DFT results

formula & system & method & remark & result \\
\hline
α-cristobalite SiO2(101) slab with single (Q3) silanols at a coverage of 4.9 nm⁻² & N atom (in C4H11NSi; bonded to 2 C and Si; accepting an H bond from O) of the adsorbed product of the step O-SiMe2(NMe2)* + H → O-SiMe2(NMeCH2)* + H2 (earlier: SiMe2(NMe2)2 binds at O-H and loses NMe2 as HNMe2), coverage 0.61 per nm² & HSE06 ΔSCF on r2SCAN+rVV10 geometries & its lab check passed, but had no case like this; the product may have lower forms & E_B(N 1s) (adsorbate-free surface E_vac = 0, calibrated to one experimental line) 404.82 eV \\
amorphous Si3N4 (NH2: 4.3 nm⁻², NH: 4.3 nm⁻²) & N atom (bonded to 2 C and Ti; one of 3 alike) of intact adsorbed Ti(NMe2)4, coverage 0.86 per nm² & PBEsol ΔSCF on r2SCAN+rVV10 geometries & its lab check passed, but had no case like this; one small patch, and a learned potential made the glass; the surface is metastable, as it has a lower form; partly dissociated, with a bond stretched by over 18%; a bond of the surface opens & E_B(N 1s) (adsorbate-free surface E_vac = 0, calibrated to one experimental line) 402.49 eV; ΔE_B(N 1s) relative to the substrate line 1.32 eV \\
(0001)-oriented hexagonal La2O3 with a hydroxylated surface carrying 10.0 OH sites per nm² & N atom (in C6H16HfN2; bonded to 2 C and Hf; one of 2 alike) of the adsorbed product of the step O-H* + O-Hf(NEtMe)3* → (O)2Hf(NEtMe)2* + HNEtMe (earlier: Hf(NEtMe)4 binds at O-H and loses NEtMe as HNEtMe), coverage 0.83 per nm² & PBEsol ΔSCF on r2SCAN+rVV10 geometries & its lab check passed, but had no case like this; one of several forms of this termination; the surface is metastable, as it has a lower form; the product may have lower forms; a little less sure, as it converged slowly & E_B(N 1s) (adsorbate-free surface E_vac = 0, calibrated to one experimental line) 401.09 eV \\
(111)-oriented CoSi2 with a bare surface ending in the atomic planes Si, Co, Si & N atom (bonded to O and Co, and to Si and Co of the surface) of intact adsorbed Co(CO)3(NO), coverage 0.91 per nm² & PBEsol ΔSCF on r2SCAN+rVV10 geometries & its lab check passed, but had no case like this; at best metastable, as a reacted form is lower & N 1s core-electron binding energy (CEBE) from E_F on a scale anchored to one measured line 398.87 eV \\
hydroxylated monoclinic HfO2(-111), with 2.3 terminal OH and 2.3 bridging OH per nm² & N atom (bonded to H, C and N; donating an H bond to O) of intact adsorbed 1,2,4-triazole, coverage 0.76 per nm² & r2SCAN ΔSCF on r2SCAN+rVV10 geometries & its lab check passed, but had no case like this & E_B(N 1s) (adsorbate-free surface E_vac = 0, calibrated to one experimental line) 406.54 eV \\
adsorbate-free Mo(110) & N atom (bonded to 2 C and Zr) of intact adsorbed Zr(NMe2)4, coverage 0.89 per nm² & RPBE ΔSCF on r2SCAN+rVV10 geometries & its lab check passed, but had no case like this; the hole is probably overscreened in this small cell; a charge-transfer final state, so the main line may lie higher & N 1s core-electron binding energy (CEBE) from E_F on a scale anchored to one measured line 398.18 eV \\
gaseous (tert-butylimido)tris(diethylamido)niobium (Nb(NtBu)(NEt2)3) & N atom (bonded to C and Nb), isolated molecule & HSE06 ΔSCF on r2SCAN+rVV10 geometries & its lab check passed, but lacked some of these elements & N 1s CEBE (vs. vacuum, calibrated to one measured line) 401.72 eV; N 1s CLS relative to N coordinated to 3 H in an isolated NH3 molecule -3.80 eV \\
TiSi2(001) (Strukturbericht C54, clean surface) & N atom (bonded to 2 H and N) of intact adsorbed N2H4, coverage 0.64 per nm² & RPBE ΔSCF on r2SCAN+rVV10 geometries & its lab check passed, but had no case like this; the thin slab distorts; the surface is metastable, as it has a lower form & N 1s core-electron binding energy (CEBE) from E_F on a scale anchored to one measured line 400.09 eV \\
Ru(0001)-(2×2) with 0.25 ML of O in hcp sites & N atom (bonded to 2 N, and to 2 Ru of the surface) of intact adsorbed benzotriazole, coverage 0.99 per nm² & RPBE ΔSCF on r2SCAN+rVV10 geometries & its lab check passed, but had no case like this & N 1s core-electron binding energy (CEBE) from E_F on a scale anchored to one measured line 400.42 eV \\
unpassivated silicon (100) in the p(2×2) tilted-dimer structure & N atom (bonded to 2 N) of intact adsorbed benzotriazole, coverage 0.85 per nm² & r2SCAN ΔSCF on r2SCAN+rVV10 geometries & its lab check passed, but had no case like this; less sure, as electrons probably drifted into a level that the hole pulls down & E_B(N 1s) (adsorbate-free surface E_vac = 0, calibrated to one experimental line) 405.46 eV \\
(10-10)-oriented GaN whose outermost Ga atoms each carry one OH and whose outermost N atoms each carry one H & surface N atom (bonded to 4 Ga; 2.6 Å below the surface's top heavy atom; one of 6 alike) & r2SCAN ΔSCF on r2SCAN+rVV10 geometries & its lab check passed, but had no case like this & N 1s CEBE (vs. vacuum, calibrated to one measured line) 402.27 eV; ΔE_B(N 1s) relative to the substrate line 0.09 eV; ΔBE_initial(N 1s) vs. substrate peak -0.07 eV; relaxation contribution to the N 1s chemical shift with respect to the substrate peak 0.16 eV \\
TiN(001)/m-HfO2(010)/TiN(001) stack & N atom (bonded to 6 Ti at 2.02 to 2.16 Å; 3.4 Å from the defect's centre; 2.1 Å into the electrode from the electrode's outer plane) at interstitial H (3.1 Å into the electrode from the electrode's outer plane) in a stack & PBEsol ΔSCF on r2SCAN geometries & atoms' shifts narrowly missed their lab check; one small model of the interface; the stack has a lower, rebuilt form & BE(N 1s) from the Fermi level after calibration against a single measured line 397.44 eV; N 1s core-level shift (CLS) referenced to the mean binding energy within the electrode in the absence of the defect 0.18 eV; initial-state component of the N 1s binding-energy shift, referenced to the average peak position inside the electrode in the defect-free structure 0.12 eV; N 1s final-state shift vs. the mean peak position in the electrode interior in the absence of the defect 0.06 eV \\
0.25 ML O(fcc)/Ir(111)-(2×2) & N atom (bonded to 2 H and N; donating an H bond to O) of intact adsorbed N2H4, coverage 0.98 per nm² & RPBE ΔSCF on r2SCAN+rVV10 geometries & - & N 1s core-electron binding energy (CEBE) from E_F on a scale anchored to one measured line 399.38 eV \\
bare TiN (100) substrate & surface N atom (bonded to 5 Ti, and to B of the adsorbate; 0.1 Å above the adsorbate-free surface's top heavy atom) beside intact adsorbed BF3, coverage 0.86 per nm² & RPBE ΔSCF on r2SCAN+rVV10 geometries & its lab check passed, but had no case like this & N 1s core-electron binding energy (CEBE) from E_F on a scale anchored to one measured line 397.24 eV; ΔE_B(N 1s) relative to the substrate line 0.02 eV \\
clean monoclinic ZrO2(-111) surface & N atom (bonded to 2 C and Hf, and to Zr of the surface; one of 2 alike) of intact adsorbed Hf(NEtMe)4, coverage 0.75 per nm² & r2SCAN ΔSCF on r2SCAN+rVV10 geometries & its lab check passed, but had no case like this & E_B(N 1s) (adsorbate-free surface E_vac = 0, calibrated to one experimental line) 402.51 eV \\
bare a-InGaZnO4 & N atom (in C8H24N4Ta; bonded to 2 C and Ta; N-C 1.45 Å, N-Ta 2.05 Å) of the adsorbed product of the step Ta(NMe2)5 → Ta(NMe2)4* + NMe2*, coverage 0.86 per nm² & HSE06 ΔSCF on r2SCAN+rVV10 geometries & its lab check passed, but had no case like this; one small patch, and a learned potential made the glass; the product may have lower forms & E_B(N 1s) (adsorbate-free surface E_vac = 0, calibrated to one experimental line) 403.68 eV \\
TiN(001)/m-ZrO2(010)/TiN(001) stack with 5.5 extra O atoms per nm² & N atom (bonded to 6 Ti at 2.10 to 2.20 Å; 2.9 Å from the defect's centre; 4.3 Å into the electrode from the electrode's outer plane) at O on N's site (4.3 Å into the electrode from the electrode's outer plane) in a stack & PBEsol ΔSCF on r2SCAN geometries & atoms' shifts narrowly missed their lab check; one small model of the interface & BE(N 1s) from the Fermi level after calibration against a single measured line 397.35 eV; N 1s core-level shift (CLS) referenced to the mean binding energy within the electrode in the absence of the defect -0.05 eV; initial-state component of the N 1s binding-energy shift, referenced to the average peak position inside the electrode in the defect-free structure -0.05 eV; N 1s final-state shift vs. the mean peak position in the electrode interior in the absence of the defect 0.00 eV \\
gaseous tetrakis(dimethylamido)tin (Sn(NMe2)4) & N atom (bonded to 2 C and Sn; one of 4 alike), isolated molecule & r2SCAN ΔSCF on r2SCAN+rVV10 geometries & - & N 1s CEBE (vs. vacuum, calibrated to one measured line) 403.38 eV; N 1s CLS relative to N coordinated to 3 H in an isolated NH3 molecule -2.14 eV; initial-state contribution to the N 1s core-level shift relative to N bonded to 3 H in gas-phase NH3 0.13 eV; final-state term of ΔBE(N 1s) vs. gas-phase NH3 (reference N bonded to 3 H) -2.27 eV \\
SiO2 on Si(001) & added N atom (bonded to 3 Si at 1.81 to 1.82 Å; 4.2 Å into the Si from the interface) at N on Si's site with added H (charge 0; 3.5 Å into the Si from the interface) in a stack & PBEsol ΔSCF on HSE06 geometries & atoms' shifts narrowly missed their lab check; one small model of the interface & XPS binding energy of N 1s from the silicon valence-band edge, calibrated to a single measured peak 397.57 eV \\
bare AlN (10-10) substrate & N atom (in C6H18HfN3; bonded to 2 C and Hf, and to Al of the surface; one of 2 alike) of the adsorbed product of the step Hf(NMe2)4 → Hf(NMe2)3* + NMe2*, coverage 1.08 per nm² & HSE06 ΔSCF on r2SCAN+rVV10 geometries & its lab check passed, but had no case like this; the product may have lower forms & E_B(N 1s) (adsorbate-free surface E_vac = 0, calibrated to one experimental line) 403.68 eV; ΔE_B(N 1s) relative to the substrate line 2.56 eV \\